Computed values

Formula & System & Theory & Remark & Result \\
\hline
α-cristobalite SiO2(101) surface with 4.9 Si-CH3 groups per nm² & O atom (in N2O; bonded to N, and to Si of the surface) of reacted N2O (turned into CH3N2O (with CH3 from the slab, on Si)), coverage 0.61 per nm² & PBEsol ΔSCF on r2SCAN+rVV10 geometries & not checked against measurements; other products may be lower & O 1s binding energy shift relative to O bonded to N in gas-phase N2O -4.81 eV \\
InGaZnO4 in the amorphous phase & Ga atom (bonded to 4 O at 1.80 to 1.91 Å), defect-free, quenched sample 2 & LAK on r2SCAN geometries & such values missed their lab check; a learned potential made the glass & ⁷¹Ga quadrupolar coupling constant C_Q 28.0 MHz \\